We ran PBE0@PBE on CaCP2 [No. 166] and found that its theoretical band gap is 1.98 eV. We ran DFT-HSE06 on BaSrAsI [No. 160] (+1.6% biaxial strain in the (11-20) plane, other dimensions held) and found that its theoretical band gap is 2.12 eV. When Sc6CuAuIn4 [No. 139] (+1.5% biaxial strain in the (001) plane) is calculated with DFT-HSE06, the theoretical band gap is 0.00 eV. We ran DFT-PBEsol on Ti3Rh [No. 221] and found that its theoretical band gap is 0.00 eV. We ran DFT-HSE06 on NaAg3ZrSe4 [P-43m] (+1% biaxial strain in the (111) plane) and found that its theoretical band gap is 2.16 eV. When Ba2RuZnO6 [Fm-3m] is calculated with DFT-PBEsol (remark: not the ground state), the theoretical band gap is 0.00 eV. When AuCu3 [P63/mmc] (on the lattice of PdCu3) is calculated with mBEEF, the theoretical band gap is 0.00 eV. In the lab, unstrained AuCu3 (Fm-3m) shows a band gap of 0 eV (a metal, no gap). When ScHfO2 [No. 194] (on the lattice of ScHfN2) is calculated with DFT-PBEsol, the theoretical band gap is 0.00 eV. When Mg4SSe3 [No. 221] (-1.6% uniaxial strain along [110]) is calculated with DSH, the theoretical band gap is 3.02 eV. When LiIrSe2 [No. 166] (+3% biaxial strain in the (11-20) plane) is calculated with DFT-PBEsol, the theoretical band gap is 0.58 eV. We ran mBJ on Al2NP [No. 156] (+1.6% biaxial strain in the (11-20) plane, other dimensions held) and found that its theoretical band gap is 0.17 eV. We ran M06-SX on Zn2ScGa3O8 [R-3m] (on the lattice of Zn2AlGa3O8) and found that its theoretical band gap is 5.30 eV.